Relaxed structures from a DFT study of these cases:
- an O vacancy with 2 N in place of 2 O beside it near the interface of amorphous HfO2 on amorphous InGa3Zn2O8
- an O vacancy near the interface of amorphous HfO2 on amorphous InGa3Zn2O8

They can include metastable forms and reference structures, such as a clean host or a free molecule. Learned potentials proposed many of the starting structures, and made any amorphous part.

A periodic cell (Ga30Hf40In10N2O157Zn20, charge +5, net moment 1 μB), relaxed in r2SCAN:
259
Lattice="11 0 0 0 11 0 0 0 25.96" pbc="T T T"
Ga 0.898 4.905 0.196
O 0.633 1.452 0.517
Ga 1.862 9.376 0.565
O 4.433 10.961 0.658
O 4.563 5.729 0.782
O 0.658 8.003 0.778
O 3.505 8.469 0.944
Zn 4.853 1.875 0.954
O 10.296 5.844 0.98
In 9.691 2.439 1.056
O 7.71 9.967 1.336
O 1.875 5.59 1.672
O 7.257 5.853 1.708
Zn 7.293 0.84 1.774
Zn 7.164 7.96 1.785
In 9.801 9.877 1.873
O 1.02 10.363 1.93
O 3.224 1.995 2.098
Zn 5.734 4.595 2.071
Ga 4.574 9.786 2.127
Ga 1.44 1.343 2.209
O 6.23 2.648 2.18
Ga 0.523 6.821 2.293
O 9.155 7.843 2.304
Zn 2.716 3.866 2.369
O 9.354 0.896 2.528
Ga 8.97 5.543 2.525
In 3.503 6.82 2.488
O 8.97 3.673 2.587
O 0.868 3.172 2.679
O 5.334 8.094 2.852
O 5.831 0.071 3.062
O 1.715 7.867 3.266
O 4.123 4.812 3.395
O 3.357 10.218 3.452
Zn 7.563 2.9 3.643
O 10.631 5.829 3.605
Zn 4.142 1.078 3.653
Ga 1.505 9.706 3.704
O 1.154 0.76 4.055
Ga 0.333 4.191 4.128
O 10.362 9.655 4.087
O 8.185 6.073 4.231
In 9.14 7.924 4.465
In 10.087 0.877 4.567
Ga 6.786 10.652 4.56
Ga 5.607 7.838 4.698
O 7.2 8.893 4.739
O 3.707 6.957 4.8
O 8.042 0.99 5.031
O 3.693 2.053 5.2
O 10.376 3.067 5.246
O 6.731 3.588 5.188
Ga 3.586 5.076 5.189
O 1.726 4.839 5.292
Ga 7.396 5.212 5.609
O 1.742 9.516 5.619
O 6.054 6.445 5.802
In 2.019 1.056 5.947
Ga 2.875 8.139 5.94
O 5.898 0.237 6.078
Zn 5.15 2.847 6.133
O 4.649 8.738 6.354
O 9.836 7.799 6.471
Zn 10.995 9.327 6.52
O 10.742 0.267 6.584
Ga 7.483 1.104 6.855
O 4.183 4.48 6.86
Zn 1.294 5.629 7.001
Ga 10.632 3.196 7.066
Ga 4.768 10.378 7.21
O 8.276 5.241 7.287
O 1.243 2.359 7.359
O 2.082 7.335 7.408
Zn 5.601 7.277 7.418
O 3.099 0.114 7.514
O 6.313 2.32 7.639
O 9.137 2.24 7.689
Ga 8.95 6.909 7.796
O 8.266 10.707 7.897
O 0.015 4.715 8.114
Ga 9.93 0.487 8.29
O 7.308 7.733 8.377
In 7.73 3.616 8.628
Ga 4.257 4.646 8.749
O 0.301 9.845 8.754
O 5.714 10.458 8.795
O 4.566 6.651 8.87
Ga 2.132 10.285 8.872
Zn 2.078 2.267 9.001
Ga 7.376 9.498 9.042
Ga 2.782 7.271 9.186
Zn 5.452 1.534 9.338
O 2.501 5.357 9.327
O 3.446 9.093 9.331
O 9.986 7.014 9.351
O 3.876 2.887 9.515
O 6.056 4.63 9.537
Ga 0.861 4.739 9.863
O 9.875 0.95 10.135
O 7.185 2.011 10.084
Ga 10.701 8.636 10.117
O 2.102 0.601 10.155
In 6.259 6.626 10.231
O 8.852 9.348 10.338
O 0.913 2.992 10.473
O 8.708 4.214 10.473
O 1.45 7.788 10.467
Ga 4.646 9.903 10.574
O 6.218 8.829 10.684
Ga 9.394 5.926 10.788
O 4.838 0.668 11.047
Zn 0.495 0.345 11.119
Ga 8.259 0.932 11.082
Zn 7.007 3.484 11.435
In 3.347 2.041 11.495
N 10.989 5.291 11.546
O 8.005 6.866 11.45
In 10.167 3.053 11.782
O 4.966 6.574 11.829
Ga 7.769 8.822 11.822
O 0.242 9.409 11.941
Ga 1.959 8.347 12.217
O 3.712 9.219 12.177
O 7.594 10.719 12.296
O 8.283 2.227 12.531
O 2.793 3.952 12.474
Ga 4.285 5.097 12.589
O 10.857 1.188 12.73
O 5.687 3.89 12.684
O 2.566 6.634 12.894
Zn 5.282 8.084 13.001
O 2.619 0.96 13.092
Hf 1.253 5.086 13.21
Zn 10.333 10.298 13.438
O 7.159 8.322 13.485
N 10.753 6.769 13.572
O 9.877 7.5 13.789
Zn 3.332 10.272 13.782
O 0.034 3.576 13.882
Hf 7.317 0.755 14.096
Hf 1.17 1.71 14.258
O 1.994 8.671 14.266
Zn 7.755 6.82 14.438
O 4.499 5.391 14.494
O 7.908 4.882 14.644
O 5.65 2.083 14.666
O 8.863 10.596 14.699
Hf 6 4.047 14.801
Hf 3.22 7.036 14.879
O 4.85 8.187 14.922
O 0.472 10.874 15.052
O 1.58 5.714 15.206
O 6.028 10.676 15.268
O 8.377 2.078 15.354
O 2.697 2.445 15.459
Hf 9.42 3.767 15.659
O 3.213 10.643 15.657
O 0.035 2.142 15.952
Hf 4.543 1.087 16.098
Hf 9.74 0.658 16.233
O 7.736 7.473 16.282
Hf 1.437 9.498 16.283
Hf 6.169 8.897 16.449
O 10.875 7.883 16.585
O 2.61 7.681 16.713
O 5.799 4.099 16.807
O 0.056 4.317 16.879
Hf 1.798 3.021 17.182
Hf 0.948 6.236 17.185
O 8.562 4.416 17.313
O 5.384 7.207 17.508
O 10.439 10.274 17.515
O 5.925 1.25 17.559
O 7.704 9.801 17.614
Hf 9.183 8.386 17.738
O 3.532 2.007 17.846
Hf 6.852 5.758 17.802
O 9.401 1.757 17.951
O 2.286 4.837 18.049
O 5.097 9.692 18.017
O 2.256 10.052 17.962
O 1.034 1.787 18.539
Hf 3.687 8.139 18.534
Hf 5.348 2.929 18.753
O 8.238 6.888 18.767
Hf 10.056 3.667 18.858
O 10.777 5.766 18.86
O 1.652 7.5 19.003
Hf 6.41 10.986 19.207
Hf 10.098 0.392 19.319
O 6.024 4.878 19.333
Hf 2.697 0.548 19.35
O 10.161 8.444 19.512
O 3.829 6.522 19.747
O 6.933 2.156 19.755
O 4.664 0.947 19.942
Hf 1.79 5.627 20.015
O 8.773 4.511 20.051
O 3.287 9.458 20.143
O 8.357 10.775 20.073
O 0.835 10.81 20.201
O 0.684 3.911 20.275
O 4.274 3.452 20.414
O 9.884 2.087 20.472
Hf 9.492 6.471 20.455
Hf 0.978 8.793 20.576
O 6.164 9.767 20.923
O 2.389 1.68 21.121
Hf 4.766 5.336 21.203
Hf 7.681 3.24 21.323
O 0.435 6.79 21.282
O 8.136 7.681 21.347
Hf 0.573 2.32 21.593
O 2.667 5.56 21.798
Hf 8.105 9.626 21.82
O 6.676 4.894 21.924
Hf 4.405 9.06 21.913
O 10.313 9.509 21.899
Hf 4.251 2.039 22.018
O 5.34 7.182 22.042
O 2.314 8.434 22.167
O 9.157 5.576 22.35
O 6.282 2.147 22.469
O 4.247 10.989 22.524
O 4.295 3.985 22.899
Hf 7.271 6.657 22.938
O 8.752 2.809 22.975
Hf 1.671 6.77 23.137
O 0.539 3.504 23.169
O 0.453 0.961 23.269
O 7.246 8.686 23.494
O 8.697 10.76 23.482
Hf 10.674 10.168 23.742
Hf 9.675 4.42 23.924
O 3.208 1.76 24.035
O 0.338 8.224 23.967
O 4.304 8.94 24.051
Hf 7.155 2.177 24.406
O 3.156 6.361 24.431
O 0.343 5.818 24.531
O 5.842 5.941 24.48
O 6.117 0.312 24.637
O 8.59 6.448 24.645
Hf 3.971 10.894 24.576
Hf 1.309 2.19 24.731
Hf 4.191 4.473 24.796
O 1.957 10.39 25.009
O 8.091 3.877 25.132
Hf 7.522 9.96 25.17
O 5.479 2.998 25.389
Hf 10.216 7.395 25.433
Hf 4.689 7.462 25.388
O 9.629 9.424 25.519
O 10.718 3.526 25.557
O 2.378 3.837 25.552
Zn 7.257 5.47 25.81
O 8.219 1.239 25.907
O 6.382 8.34 25.947

A periodic cell (Ga30Hf40In10N2O157Zn20, charge +5, net moment 1 μB), relaxed in r2SCAN:
259
Lattice="11 0 0 0 11 0 0 0 25.96" pbc="T T T"
Ga 0.907 4.933 0.187
O 0.676 1.486 0.534
Ga 1.859 9.467 0.609
O 4.583 5.768 0.746
O 4.44 10.986 0.656
O 0.498 8.224 0.886
O 3.479 8.504 0.922
Zn 4.9 1.886 1.002
O 10.345 5.924 0.952
In 9.764 2.467 1.11
O 7.806 9.972 1.319
O 1.896 5.657 1.634
O 7.28 5.896 1.735
Zn 7.379 0.852 1.786
Zn 7.177 8.002 1.803
In 9.867 9.833 1.929
O 1.096 10.458 2.017
O 3.267 2.021 2.137
Zn 5.781 4.618 2.053
Ga 4.601 9.82 2.127
O 6.298 2.677 2.163
Ga 1.482 1.38 2.258
Zn 2.747 3.905 2.348
Ga 0.542 6.874 2.302
O 9.117 7.813 2.435
O 9.402 0.904 2.531
In 3.519 6.854 2.472
O 0.89 3.203 2.633
O 8.987 3.747 2.565
Ga 8.993 5.628 2.6
O 5.341 8.126 2.834
O 5.874 0.1 3.034
O 1.749 7.933 3.225
O 4.198 4.831 3.326
O 3.432 10.222 3.504
Zn 7.601 2.972 3.636
O 10.698 5.831 3.595
Zn 4.134 1.074 3.714
Ga 1.583 9.758 3.781
Ga 0.404 4.205 4.127
O 10.335 9.699 4.119
O 1.232 0.806 4.157
O 8.28 6.056 4.369
In 10.13 0.863 4.585
In 9.108 7.976 4.589
Ga 6.783 10.664 4.557
O 3.678 6.943 4.739
Ga 5.54 7.864 4.705
O 7.148 8.897 4.779
O 8.069 0.967 5.042
Ga 3.689 5.063 5.133
O 3.713 2.123 5.214
O 10.412 3.005 5.154
O 6.784 3.572 5.223
O 1.865 4.693 5.238
O 1.699 9.414 5.644
Ga 7.363 5.229 5.685
O 5.952 6.398 5.744
Ga 2.806 8.031 5.946
O 5.862 0.253 6.058
In 1.976 1.378 6.077
Zn 5.184 2.861 6.146
O 4.584 8.704 6.338
O 9.784 7.914 6.584
Zn 0.031 9.385 6.636
O 10.862 0.394 6.688
Ga 7.46 1.138 6.823
O 4.2 4.479 6.86
Ga 10.508 3.329 6.961
Ga 4.686 10.368 7.147
Zn 1.667 5.188 7.176
O 10.746 5.081 7.426
O 8.101 5.275 7.419
O 2.087 7.176 7.391
Zn 5.628 7.259 7.402
O 3.044 0.166 7.486
O 1.206 2.736 7.471
O 6.307 2.313 7.665
O 9.134 2.321 7.732
Ga 9.558 6.467 7.683
O 8.295 10.789 7.861
Ga 9.934 0.603 8.342
O 7.159 7.729 8.472
In 7.709 3.616 8.725
O 5.663 10.328 8.726
Ga 4.291 4.56 8.767
Ga 7.352 9.493 8.831
O 0.232 9.844 8.784
O 4.538 6.598 8.873
Ga 2.045 10.502 8.909
O 2.444 5.071 9.088
Ga 2.814 7.263 9.093
Zn 5.415 1.409 9.261
Zn 1.797 2.682 9.3
O 3.184 9.133 9.39
O 3.868 2.831 9.542
O 10.041 7.024 9.471
O 6.042 4.586 9.636
O 1.862 0.851 10.127
O 7.121 1.999 10.115
Ga 10.365 8.786 10.082
O 9.863 0.983 10.238
In 6.261 6.654 10.177
O 8.613 9.483 10.303
O 0.455 3.658 10.453
Ga 4.464 9.767 10.639
O 8.636 4.287 10.701
Ga 1.473 5.175 10.714
O 1.818 7.055 10.659
O 4.805 0.52 10.915
Ga 9.364 5.984 10.918
O 5.95 8.712 10.976
Ga 8.18 0.856 11.056
Zn 0.46 0.285 11.307
O 7.955 6.978 11.428
Zn 6.82 3.478 11.458
In 3.704 2.125 11.587
O 0.228 9.298 11.746
In 10.042 3.058 11.901
O 5.159 6.313 11.913
Ga 7.611 8.826 11.885
O 2.571 4.097 12.086
N 10.891 5.825 12.097
O 3.502 9.003 12.176
Ga 1.839 7.996 12.345
O 7.481 10.689 12.301
O 8.202 2.137 12.559
O 5.267 3.501 12.62
Ga 4.139 5.057 12.625
O 0.233 1.521 12.78
Zn 5.29 7.937 12.907
N 0.097 6.77 13.006
O 3.025 0.878 13.06
O 2.645 6.354 13.136
O 9.925 7.427 13.489
O 7.151 8.258 13.635
Zn 10.213 9.376 13.694
Hf 1.299 4.711 13.77
Zn 3.461 10.032 13.806
O 10.434 4.006 13.971
Hf 7.352 0.731 14.062
Hf 1.511 1.24 14.273
Zn 8.13 6.752 14.294
O 1.986 8.531 14.363
O 4.452 5.258 14.562
O 7.709 4.81 14.697
O 8.813 10.504 14.686
O 5.662 1.928 14.843
O 2.156 3.14 14.825
O 4.732 8.283 14.802
Hf 5.88 3.906 14.885
O 0.314 10.537 14.878
Hf 3.271 6.953 14.997
O 6.063 10.515 15.128
O 8.452 2.016 15.329
O 1.606 5.707 15.441
O 2.885 10.955 15.486
Hf 9.266 3.793 15.657
O 0.363 1.841 15.927
Hf 9.825 0.622 16.101
Hf 6.285 8.741 16.207
Hf 4.767 0.628 16.282
O 7.869 7.382 16.256
Hf 1.347 9.402 16.272
O 10.847 7.868 16.623
O 5.767 4.095 16.847
O 2.579 7.681 16.773
O 10.982 4.216 16.873
Hf 1.804 3.048 17.021
Hf 0.898 6.244 17.276
O 8.503 4.47 17.392
O 5.401 7.261 17.401
O 3.601 2.049 17.467
O 4.967 9.867 17.521
O 10.385 10.25 17.471
O 6.141 1.295 17.559
O 7.585 9.687 17.652
O 9.508 1.793 17.84
Hf 6.881 5.747 17.796
Hf 9.131 8.36 17.768
O 2.248 10.063 17.896
O 2.225 4.787 18.065
O 1.156 1.871 18.509
Hf 3.687 8.185 18.487
Hf 5.348 2.918 18.708
O 8.188 6.889 18.826
Hf 10.083 3.671 18.855
O 10.747 5.748 18.886
O 1.656 7.499 19.029
Hf 6.508 0.027 19.166
Hf 10.136 0.433 19.233
Hf 2.675 0.567 19.279
O 6.056 4.845 19.331
O 10.154 8.401 19.519
O 4.645 0.971 19.707
O 3.865 6.527 19.663
O 6.937 2.134 19.78
Hf 1.81 5.617 20.035
O 8.421 10.784 20.011
O 8.809 4.497 20.102
O 3.413 9.498 20.054
O 0.845 10.793 20.128
O 0.695 3.929 20.319
O 9.946 2.077 20.412
O 4.279 3.453 20.395
Hf 9.477 6.46 20.495
Hf 0.925 8.786 20.577
O 6.189 9.813 20.844
O 2.406 1.655 21.103
Hf 4.794 5.37 21.163
Hf 7.646 3.271 21.325
O 0.439 6.776 21.301
O 8.149 7.712 21.365
Hf 0.595 2.312 21.588
O 2.721 5.609 21.78
Hf 8.112 9.658 21.8
O 6.68 4.944 21.922
Hf 4.433 9.105 21.88
O 10.331 9.494 21.896
O 5.34 7.221 21.998
Hf 4.234 2.102 22.052
O 2.348 8.464 22.082
O 9.146 5.633 22.404
O 4.301 0.036 22.499
O 6.266 2.188 22.488
O 8.778 2.82 22.925
O 4.305 4.032 22.9
Hf 7.26 6.705 22.964
Hf 1.714 6.818 23.13
O 0.563 3.502 23.165
O 0.465 0.977 23.27
O 7.181 8.761 23.448
O 8.704 10.795 23.432
Hf 10.685 10.19 23.733
Hf 9.716 4.404 23.887
O 3.226 1.79 24.007
O 0.458 8.283 23.993
O 4.285 8.976 24.026
Hf 7.162 2.222 24.422
O 3.17 6.393 24.426
O 0.361 5.846 24.489
O 5.857 6.003 24.476
Hf 4.003 10.924 24.571
O 6.138 0.352 24.654
Hf 1.333 2.195 24.747
O 8.566 6.622 24.676
Hf 4.214 4.517 24.815
O 8.076 3.978 25.035
O 1.982 10.473 25.041
Hf 7.548 9.982 25.155
O 5.486 3.026 25.401
Hf 10.259 7.423 25.398
Hf 4.687 7.514 25.389
O 9.62 9.438 25.422
O 2.394 3.862 25.546
O 10.725 3.555 25.556
Zn 7.305 5.551 25.826
O 8.257 1.314 25.904
O 6.366 8.413 25.956

A periodic cell (Ga30Hf40In10N2O157Zn20, charge +6), relaxed in r2SCAN:
259
Lattice="11 0 0 0 11 0 0 0 25.96" pbc="T T T"
Ga 0.894 4.865 0.2
O 0.642 1.407 0.501
Ga 1.867 9.348 0.56
O 4.472 10.949 0.651
O 4.561 5.712 0.786
O 0.646 7.987 0.782
O 3.509 8.448 0.947
Zn 4.856 1.865 0.973
O 10.286 5.812 0.986
In 9.706 2.391 1.052
O 7.688 9.939 1.306
O 1.868 5.582 1.671
O 7.279 5.821 1.696
Zn 7.283 0.809 1.755
Zn 7.175 7.93 1.75
In 9.801 9.84 1.812
O 1.008 10.325 1.934
O 3.243 1.976 2.138
Zn 5.721 4.594 2.064
Ga 4.64 9.781 2.109
Ga 1.453 1.325 2.198
O 6.248 2.658 2.15
Ga 0.513 6.806 2.292
O 9.167 7.851 2.304
Zn 2.744 3.863 2.354
O 9.366 0.819 2.512
Ga 8.967 5.47 2.515
In 3.498 6.822 2.493
O 0.867 3.158 2.591
O 9.001 3.603 2.627
O 5.377 8.087 2.836
O 5.856 0.087 3.102
O 1.69 7.848 3.299
O 4.118 4.833 3.41
O 3.405 10.175 3.417
Zn 7.525 2.878 3.637
O 10.607 5.8 3.605
Zn 4.073 1.028 3.731
Ga 1.576 9.711 3.682
O 1.187 0.735 4.042
Ga 0.357 4.144 4.053
O 8.171 6.01 4.239
O 10.363 9.571 4.227
In 9.114 7.855 4.444
In 10.117 0.831 4.523
Ga 6.837 10.67 4.588
Ga 5.623 7.848 4.685
O 3.732 7.015 4.804
O 7.234 8.893 4.778
O 8.114 0.978 5.092
O 10.575 2.929 5.222
O 6.663 3.55 5.171
O 1.694 4.955 5.153
Ga 3.554 5.137 5.203
O 3.589 1.96 5.309
Ga 7.326 5.168 5.609
O 1.837 9.62 5.598
O 6.066 6.47 5.817
Ga 2.951 8.232 5.957
O 5.976 0.274 6.108
In 1.904 1 6.101
Zn 5.103 2.795 6.149
O 4.706 8.801 6.344
Zn 10.986 9.317 6.266
Zn 0.813 6.186 6.371
O 10.118 7.525 6.448
O 10.788 0.221 6.549
O 4.162 4.465 6.823
Ga 7.582 1.09 6.942
Ga 10.634 3.179 7.024
Ga 4.812 10.435 7.219
O 8.245 5.149 7.271
O 1.993 7.469 7.335
Zn 5.737 7.392 7.418
O 3.196 0.248 7.628
O 0.017 4.868 7.603
O 6.319 2.302 7.655
O 9.133 2.287 7.729
Ga 9.087 6.712 7.795
O 0.88 2.065 7.904
O 8.452 10.809 8.099
O 7.533 7.704 8.316
Ga 10.204 0.654 8.374
In 7.7 3.624 8.69
Ga 4.164 4.743 8.688
O 5.829 10.278 8.726
O 4.531 6.777 8.768
Ga 7.53 9.453 9.023
O 0.407 10.156 9.003
Ga 2.73 7.416 9.099
Ga 2.237 10.661 9.095
Zn 5.391 1.647 9.258
Ga 0.608 5.238 9.322
O 2.415 5.539 9.281
O 6.021 4.691 9.415
O 10.141 6.556 9.41
O 3.347 9.219 9.426
Zn 1.838 2.712 9.482
O 3.789 3.073 9.605
O 7.153 2.091 10.131
In 6.169 6.629 10.16
Ga 10.855 8.896 10.312
O 2.104 0.957 10.407
O 9.928 1.115 10.403
O 8.999 9.143 10.403
O 1.386 7.807 10.521
Ga 4.75 9.839 10.538
O 0.52 3.875 10.556
O 6.311 8.789 10.633
O 4.913 0.63 10.823
O 8.679 4.237 10.751
Ga 9.254 5.972 10.964
Ga 8.19 0.929 11.076
Zn 0.565 0.44 11.435
O 7.79 6.828 11.458
Zn 6.965 3.485 11.565
In 3.733 2.1 11.684
O 4.854 6.459 11.729
In 10.1 2.964 11.894
Ga 7.776 8.749 11.88
O 0.396 9.571 12.077
O 3.825 9.129 12.178
N 10.671 6.221 12.28
Ga 2.059 8.366 12.29
O 7.616 10.654 12.268
O 5.357 3.617 12.545
Ga 4.107 5.043 12.52
O 8.207 2.122 12.614
O 2.66 3.848 12.567
O 0.511 1.704 12.876
O 2.455 6.542 12.899
Zn 5.279 7.859 12.959
O 3.321 0.805 13.228
N 10.661 6.928 13.282
Hf 1.195 4.976 13.368
O 9.605 7.771 13.477
O 7.032 8.326 13.52
Zn 10.259 9.649 13.73
O 10.398 4.13 13.777
Zn 3.973 10.05 13.987
Hf 7.362 0.732 14.091
O 2.007 8.59 14.297
Hf 1.76 1.187 14.397
O 4.48 5.432 14.378
Zn 7.901 6.894 14.426
O 7.698 4.912 14.649
O 5.799 2.069 14.72
Hf 5.87 4.054 14.838
O 8.829 10.563 14.776
Hf 3.158 6.981 14.884
O 4.718 8.25 14.879
O 0.421 10.644 14.972
O 5.843 10.617 15.144
O 1.638 5.517 15.248
O 8.514 2.07 15.289
O 2.98 2.495 15.45
Hf 9.317 3.86 15.563
O 2.971 10.807 15.622
O 0.389 2.09 15.735
Hf 9.927 0.748 16.096
Hf 4.579 1.102 16.106
O 7.742 7.484 16.281
Hf 1.369 9.374 16.311
Hf 6.134 8.862 16.435
O 10.836 7.824 16.582
O 2.552 7.592 16.716
O 5.687 4.088 16.797
O 10.977 4.241 16.849
Hf 1.827 2.99 17.106
Hf 0.89 6.16 17.197
O 8.476 4.487 17.277
O 5.351 7.207 17.446
O 10.391 10.271 17.434
O 5.962 1.25 17.536
Hf 9.134 8.389 17.733
O 7.592 9.744 17.664
O 9.508 1.804 17.815
Hf 6.851 5.749 17.799
O 3.534 1.962 17.851
O 5.004 9.719 17.92
O 2.235 4.792 18.038
O 2.217 9.95 17.967
O 1.067 1.741 18.464
Hf 3.646 8.122 18.523
Hf 5.334 2.899 18.764
Hf 10.043 3.668 18.815
O 10.743 5.735 18.844
O 8.194 6.896 18.777
O 1.627 7.454 19.004
Hf 10.106 0.404 19.227
Hf 6.418 10.959 19.186
Hf 2.697 0.514 19.32
O 6.015 4.842 19.316
O 10.15 8.416 19.486
O 6.938 2.124 19.742
O 3.821 6.49 19.721
O 4.664 0.93 19.921
O 8.752 4.498 20.025
Hf 1.781 5.595 20.018
O 8.383 10.758 20.025
O 3.292 9.437 20.129
O 0.798 10.792 20.156
O 0.669 3.878 20.252
O 9.877 2.074 20.4
O 4.253 3.431 20.407
Hf 9.472 6.445 20.449
Hf 0.947 8.772 20.56
O 6.168 9.743 20.884
O 2.375 1.638 21.089
Hf 4.76 5.316 21.189
Hf 7.676 3.224 21.304
O 0.42 6.754 21.272
O 8.132 7.66 21.343
Hf 0.555 2.278 21.559
O 2.666 5.539 21.79
Hf 8.11 9.608 21.787
O 6.665 4.878 21.909
Hf 4.4 9.037 21.901
O 10.317 9.46 21.89
Hf 4.24 2.013 22.004
O 5.328 7.16 22.028
O 2.306 8.409 22.145
O 9.142 5.547 22.341
O 6.272 2.135 22.455
O 4.255 10.965 22.514
O 8.759 2.772 22.942
O 4.285 3.959 22.887
Hf 7.257 6.638 22.931
O 0.534 3.462 23.144
Hf 1.669 6.75 23.128
O 0.454 0.923 23.247
O 7.221 8.677 23.457
O 8.702 10.726 23.46
Hf 10.673 10.136 23.725
Hf 9.68 4.38 23.898
O 3.204 1.734 24.014
O 0.35 8.198 23.97
O 4.295 8.917 24.044
Hf 7.147 2.157 24.389
O 3.148 6.332 24.426
O 0.339 5.783 24.526
O 5.829 5.912 24.471
O 6.125 0.288 24.613
O 8.579 6.453 24.636
Hf 3.982 10.873 24.566
Hf 1.307 2.156 24.71
Hf 4.186 4.442 24.782
O 1.974 10.372 25.015
O 8.082 3.866 25.088
Hf 7.514 9.924 25.137
O 5.471 2.967 25.376
Hf 4.675 7.434 25.38
Hf 10.22 7.356 25.419
O 10.711 3.491 25.546
O 9.625 9.393 25.505
O 2.375 3.801 25.553
Zn 7.255 5.45 25.791
O 8.218 1.231 25.904
O 6.383 8.3 25.918
